Simulation summary

- Al3BP4 (space group Amm2): GFN1-xTB (tight binding) volume per atom 19.1 Å^3/atom
- CdGa4Bi4Te (space group R3m), +3% (11-20) biaxial strain: HISS+SOC E_strain 15.63 meV atom⁻¹, half-trace of the in-plane stress tensor (compression negative) 2.340 GPa
- InAl3Sb2As2 (space group Cm): SCAN+rVV10 volume per atom 27.0 Å^3/atom
- ZrHf2S2Se4 (space group C2/m): r2SCAN+rVV10 volume per atom 24.5 Å^3/atom
- CsAuS (space group Cmcm): PBEsol+D3(BJ) (remark: without LO-TO splitting) highest Γ-point phonon frequency 340 cm^-1
- TaNbMoP3 (space group Cm): PET-MAD-S 1.6 (machine-learned potential) heat of formation -0.92 eV/atom
- ordered Ta0.5Nb0.5 (space group Fd-3m): DFT-PBEsol bulk elastic modulus 197 GPa
- Ga3AlAsSb2P (space group Pm): DFT-PBEsol bulk elastic modulus 63 GPa
- LiSrP (space group P-6m2): DFT-HSE06 calculated minimum direct band gap 1.794 eV
- Fr2K2OCl2 (space group I4/mmm): PBE0-1/3 volume per atom 34.8 Å^3/atom
- Ba2SrBr6 (space group P-62m): DFT-r2SCAN a-axis lattice constant 8.495 angstrom, unit-cell edge length c 4.706 angstrom, crystallographic density D_x 4.752 g/cm3, average nearest-neighbour interatomic distance 3.281 angstrom
- InAl3AsSb3 (space group Cm), P = 3 GPa: DFT-r2SCAN (remark: without LO-TO splitting) highest Γ-point phonon frequency 370 cm^-1